Calculated properties

## Zn<sub>4</sub>PS<sub>2</sub>Cl in I-4
HSE results
computed least direct gap: 2.97 eV
density: 3.85 g/cm³